First-principles data

Calculations on NiAuSn (space group F-43m, cubic) with AM05 yield a density of states within about 0.2 eV of the Fermi level of 0.676 states/eV per atom and a mean Fermi velocity of 6.573 10⁵ m/s.
Calculations on TiCu5 (space group F-43m, cubic) with r2SCAN+D3(BJ) yield a density of states within about 0.2 eV of the Fermi level of 0.665 states/eV per atom.